Calculated properties

| Crystal | Symmetry | Functional | Remark | Net magnetic moment [μB per atom] | experiment |
|---|---|---|---|---|---|
| AgIn3P2Se2 | P-4m2 | r²SCAN | - | 0.00 | - |
| Ni2CuB | C2/m | r²SCAN | - | 0.00 | - |
| La3Os | Pnma | r²SCAN | - | 0.00 | - |
| NdCu4Ag | F-43m | r²SCAN | 4f moments left out | 0.00 | - |
| PdPtTe3 | R-3m | rev-vdW-DF2 | - | 0.00 | - |
| Sc2SnP | R-3m | r²SCAN | - | 0.00 | - |
| Lu6Ge4O17 | P2/c | HSE06 | - | 0.00 | - |
| TiSi (titanium monosilicide) | Fm-3m | r²SCAN | - | 0.00 | - |
| Ag2MgSnS4 | P-42m | r2SCAN+rVV10 | - | 0.00 | - |
| YCo | Pm-3m | r²SCAN | - | 0.00 | YCo (amorphous): saturation moment per atom 0.3 μB (film, 4.2 K) |
| In2AlAs3 | I-4m2 | r2SCAN+rVV10 | - | 0.00 | - |
| Ca11Cu4In9 | Cmmm | r²SCAN | - | 0.00 | - |
| MgZr2N | R-3m | r²SCAN | - | 0.00 | - |
| 2H-SiC | P63mc | r2SCAN+rVV10 | - | 0.00 | - |
| LuSF | R-3m | HSE06 | - | 0.00 | - |
| PbGe2O6 | P-31m | r²SCAN | - | 0.00 | - |
| BiPd2Te2 | P63/mmc | rev-vdW-DF2 | - | 0.00 | - |
| YTa2Ga4 | I4/mmm | r²SCAN | - | 0.00 | - |
| Bi2Ti4O11 (bismuth tetratitanate) | C2/m | HSE06 | - | 0.00 | - |
| Ca2Pd2Pb | Fdd2 | r²SCAN | - | 0.00 | - |
| MnFeCo2 | P4/mmm | OFR2 | - | 2.24 | - |
| Lu3CO2 | C2/c | r²SCAN | - | 0.00 | - |
| KSc2F7 | Cmmm | r²SCAN | - | 0.00 | - |
| Ho3RuC4 | C2/m | r²SCAN | 4f moments left out | 0.00 | - |
| PmCuOSe | P4/nmm | r²SCAN | 4f moments left out | 0.00 | - |
| SrZrN2 | P4/nmm | r2SCAN+rVV10 | - | 0.00 | - |
| LiMg3Hg | Cmcm | r²SCAN | - | 0.00 | - |
| Al4B6O15 | R3 | HSE06 | - | 0.00 | - |
| Ba2YCu2CoO7 | Pmmm | r²SCAN | - | 0.00 | - |
| Ag2ZnSiTe4 | I-4 | r2SCAN+rVV10 | - | 0.00 | - |
| Heusler Fe2VSi | - | r²SCAN | - | 0.00 | - |
| Mn2ScO5 | Cmcm | r²SCAN | - | 0.00 | - |